Calculated properties

We ran RPBE on Ni solute at the (11-22)[1-100] symmetrical tilt grain boundary in hcp Ru (areal solute density 1/0.95 nm⁻²) (remark: the same calculation in r2SCAN missed its lab check) and found that its E_seg,min (from a bulk Ru substitutional site, negative if bound) is -0.16 eV.
When Ta at the coincidence-site interface joining Ru(0001) to TiN(001) (one solute atom per 1.01 nm², with TiN strained 3.1% and -0.2% to fit a 16:11 surface-cell match at 4.3° rotation) is calculated with r²SCAN (remark: not checked against measurements; an idealized interface, with no sites tried inside the TiN), the E_seg,min (from a bulk Ru substitutional site, negative if bound) is -0.63 eV.